DFT results

Formula; Space group; System; Functional; Remark; Result; observed
SnSi3O8; Imm2; -; DFT-PBE; -; "m_h* (harmonic average over directions) 1.428 mₑ; relative energy vs. Cmmm ordering 2.987 meV per atom"; -
Sc2GaAlO6; P-6m2; -; mBJ; -; m_h* (harmonic average over directions) 1.447 mₑ; -
HfPtSi; F-43m; -; DFT (LDA); -; "m_h* (harmonic average over directions) 0.451 mₑ; Hill shear modulus 72.84 GPa; Hill Young's modulus E_H 193.0 GPa; elastic modulus C11 255.5 GPa; elastic modulus C12 147.4 GPa"; -
CsLiSO; P3m1; keeping the RbLiSO lattice; DFT-PBE; -; m_h* (harmonic average over directions) 4.632 mₑ; -
Cd2I3Cl; R-3m; under biaxial strain of +1.6% in the (0001) plane; vdW-DF-cx; doubtful; m_h* (harmonic average over directions) 0.683 mₑ; -
mercury thiogallate (HgGa2S4); Aem2; -; DFT-PBEsol; -; "m_h* (harmonic average over directions) 0.865 mₑ; relative energy vs. I-4 ordering 23.76 meV per atom"; -
Ba2LaNbO6; C2/m; under biaxial strain of -1.2% in the (001) plane; DFT-r2SCAN; doubtful; m_h* (harmonic average over directions) 2.945 mₑ; -
SrCaHf2O6; I-42m; -; GLLB-SC; -; m_h* (harmonic average over directions) 1.189 mₑ; -
CdHgZnS3; P3m1; -; DFT-PBEsol; -; m_h* (harmonic average over directions) 0.153 mₑ; -
BST50 (BaSrTi2O6); Pm; +1.5% axial strain in the [100] direction; revTPSS; doubtful; m_h* (harmonic average over directions) 1.196 mₑ; -
zincblende cadmium selenide; -; -; r2SCAN+rVV10; -; m_h* (harmonic average over directions) 0.222 mₑ; CdSe (P63mc): hole mass 0.6 m_e (density-of-states)
Ga4SeS3; P3m1; -; PBE+D3(BJ); -; m_h* (harmonic average over directions) 0.349 mₑ; -